Compound & Space group & Theory & Remark & Net magnetic moment [μB per atom] \\
\hline
orthorhombic CsCuMn$_3$S$_4$ & Ima2 & DFT-PBE & - & 0.00 \\
Rh3CuBe2 & P4/mmm & DFT-r2SCAN & - & 0.00 \\
MnGaIr2O5F3 & Pmn21 & DFT-r2SCAN & the magnetic order is undecided & 0.00 \\
SrFeNiAs2 & I-4m2 & DFT-r2SCAN & - & 0.00 \\